{"compound": "amorphous InGaZnO4 of low density (4.75 g/cm³)", "system": "24 Ga atoms, defect-free, quenched sample 4", "method": "r²SCAN", "remark": "not checked against measurements; a learned potential made the glass", "standard deviation of the initial-state Ga 1s core-level shift across atoms [eV]": 0.28, "min. Ga 1s ΔEB (initial state, vs. mean) [eV]": -0.56, "highest Ga 1s binding energy shift from the atoms' average in the initial-state approximation [eV]": 0.46}